{"compound": "Er2RhIr", "space_group": "P4/mmm", "method": "r2SCAN", "remark": "4f moments left out", "magnetic moment [Bohr magnetons per atom]": 0.0}
{"compound": "MnP2O7", "space_group": "P21", "method": "r2SCAN", "mass per unit volume [g/cm³]": 3.20, "energy above the convex hull of competing phases [meV atom⁻¹]": 9, "cohesion energy [eV atom⁻¹]": 5.20}
{"compound": "TlAg3S2", "space_group": "R-3m", "experiment": "TlAg3S2 (phase not stated): formation enthalpy = -118 kJ/mol (298 K, EMF)", "method": "HSE06", "formation energy per atom [eV atom⁻¹]": -0.2}
{"compound": "MgPd4P2", "space_group": "Cmmm", "method": "r2SCAN+rVV10", "magnetic moment [Bohr magnetons per atom]": 0.0}
{"compound": "stannite Cu2FeSnS4", "method": "PBE", "magnetic moment [Bohr magnetons per atom]": 0.0}
{"compound": "Sr3Al2Te2O12", "space_group": "P-4m2", "method": "r2SCAN", "formation energy per atom [eV atom⁻¹]": -2.4}
{"compound": "KNaSi2", "space_group": "C2/c", "method": "r2SCAN", "mass per unit volume [g/cm³]": 1.70, "energy above the convex hull of competing phases [meV atom⁻¹]": -2, "cohesion energy [eV atom⁻¹]": 2.92}
{"compound": "Ag3Ni2F7", "space_group": "P-1", "method": "r2SCAN+U", "largest atom-resolved magnetic moment [μ_B]": 1.74, "saturation magnetization [T]": 0.00, "energetic preference for ferromagnetism over the lowest-lying alternative ordering [meV per magnetic atom]": -10.2}
{"compound": "TlPb3", "space_group": "Pm-3m", "method": "r2SCAN", "magnetic moment [Bohr magnetons per atom]": 0.0}
{"compound": "CrF4", "space_group": "I41", "method": "r2SCAN+U", "magnetic moment [Bohr magnetons per atom]": 0.4}
{"compound": "3R-Ta2CS2", "method": "r2SCAN", "volume [A^3/atom]": 17}
{"compound": "Ba2SnOS3", "space_group": "P21/m", "method": "r2SCAN+rVV10", "formation energy per atom [eV atom⁻¹]": -1.8}
{"compound": "Sr4OI6", "space_group": "P63mc", "method": "r2SCAN+rVV10", "magnetic moment [Bohr magnetons per atom]": 0.0}
{"compound": "LaOsTcO6", "space_group": "P312", "method": "r2SCAN+rVV10", "mass per unit volume [g/cm³]": 7.12, "energy above the convex hull of competing phases [meV atom⁻¹]": 36, "cohesion energy [eV atom⁻¹]": 6.17}
{"compound": "CuMnSeI", "space_group": "P4/nmm", "method": "PBE", "magnetic moment [Bohr magnetons per atom]": 0.0}
{"compound": "NaCl-type SrO", "experiment": "band gap = 5.8 eV", "method": "HSE06", "calculated energy band gap [eV]": 4.8}
{"compound": "Mg4P2Te", "space_group": "Fd-3m", "system": "ion: Mg, by: vacancy, directions: 1", "method": "a learned potential (on structures that it relaxed and DFT didn't)", "Mg vacancy migration barrier along the lowest-energy path (machine-learning potential) [eV]": 0.54}
{"compound": "Li6O2(O2)", "space_group": "P-3m1", "method": "r2SCANh", "formation energy per atom [eV atom⁻¹]": -1.8}
{"compound": "Cs2ZnSn4", "space_group": "P2/c", "method": "PBE", "magnetic moment [Bohr magnetons per atom]": 0.0}
{"compound": "Hf2VO6", "space_group": "Fdd2", "method": "PBE", "volume [A^3/atom]": 13}
{"compound": "Ba2CuPdO4", "space_group": "P21/m", "method": "r2SCAN", "largest atom-resolved magnetic moment [μ_B]": 0.48, "saturation magnetization [T]": 0.00, "energetic preference for ferromagnetism over the lowest-lying alternative ordering [meV per magnetic atom]": -74.1}
{"compound": "Li3VO4", "space_group": "P63mc", "system": "gap: HSE06", "method": "the Bethe-Salpeter equation (on r2SCAN's bands, from HSE06's gap)", "excitation energy of the lowest bright exciton (using the HSE06 band gap) [eV]": 3.25}
{"compound": "Te2S7", "space_group": "C2", "method": "r2SCAN+rVV10", "formation energy per atom [eV atom⁻¹]": 0.0}
{"compound": "LiFe2P2", "space_group": "P4mm", "method": "r2SCAN", "magnetic moment [Bohr magnetons per atom]": 0.0}